First-principles data

Calculations on the band of the C-H stretch of CH bonded to three Si (12 modes per cell) on hydrogen-terminated C-face 4H-SiC(000-1) surface (one H on each surface C) (1.0 nm² cell) with r²SCAN+rVV10 yield an intensity-weighted mean harmonic frequency of 2986 cm^-1, an anharmonic wavenumber ν̃_anh (Morse approximation) of 2854 cm^-1 and a harmonic vibrational frequency upon H-to-D isotopic substitution of 2190 cm^-1.
Calculations on the band of the O-H stretch of hydrogen-bonded OH bonded to Si (one mode per cell) at the reacting site before the step O-H* + O-MoCl4* → (O)2MoCl3* + HCl (earlier: MoCl5 binds at O-H and loses Cl as HCl) on amorphous SiO2 with a surface OH density of 4.1 nm⁻² (1.5 nm² cell) with PBEsol (remark: such values missed their lab check in r2SCAN+rVV10; one small patch, and a learned potential made the glass) yield a harm. freq. of 3513 cm^-1.
With PBEsol at r²SCAN's lattice, we obtain for the manganese–boron complex (Mn_i–B_Si) in diamond cubic Si (No. 227) (charge +1, C3v symmetry, local vibrational mode: the only one) an ω_harm (64-site cell, 1 k-point) of 645 cm^-1.
With r²SCAN+rVV10, we obtain for the band of the C-H stretch of CH bonded to three C (one mode per cell) at the reacting site before the step C-H* + HfCl4 → C-HfCl3* + HCl on hydrogen-terminated diamond (111) surface with one H on each surface C (0.9 nm² cell) a harm. freq. of 2920 cm^-1, an anharmonic wavenumber ν̃_anh (Morse approximation) of 2784 cm^-1 and a harmonic vibrational frequency upon H-to-D isotopic substitution of 2147 cm^-1.
With PBEsol, we obtain for the band of the bend of OH bonded to two Hf (the higher in wavenumber of 2 such; 2 modes per cell) at the reacting site before the step O-H* + SiMe3(NMe2) → O-SiMe3* + HNMe2 on HfO2(-111) (monoclinic, hydroxylated, terminal OH 2.3/nm², bridging OH 2.3/nm²) (1.3 nm² cell) (remark: such values missed their lab check in r2SCAN+rVV10) an intensity-weighted mean harmonic frequency of 1139 cm^-1.
Calculations on the band of the antisymmetric N-H stretch of weakly hydrogen-bonded NH2 bonded to Si (one mode per cell) at the reacting site after the step N-H* + SiH3(NiPr2) → N-SiH3* + HNiPr2 on β-Si3N4(0001) with surface densities of 6.0 nm⁻² for NH2 and 6.0 nm⁻² for NH (1.5 nm² cell) with rev-vdW-DF2 (remark: such values missed their lab check in r2SCAN+rVV10; the product may have lower forms) yield a harm. freq. of 3491 cm^-1.
With RPBE at r²SCAN's lattice, we obtain for Si on N's site in wurtzite GaN (P63mc) (charge 0, Cs but nearly C3v symmetry, local vibrational mode: the highest of 3, mainly a stretch of Ga-Si, in a phonon gap) (remark: its lab check passed, but had no case like this) a harm. freq. of 487 cm^-1.
Calculations on the band of the bend of H bonded to two Ge (mixed with the bend of GeH bonded to two Ge; the higher in wavenumber of 2 such; one mode per cell) at the reacting site after the step H* + H* → H2(g) (with both atoms from the first of two neighbouring top atoms that aren't dimerised (GeH-H and GeH-H); each site atom also has an outer H) on H-covered Ge(001)-2×1 (2.6 nm² cell) with r²SCAN+rVV10 (remark: the product may have lower forms) yield a harm. freq. of 737 cm^-1 and a harmonic vibrational frequency upon H-to-D isotopic substitution of 527 cm^-1.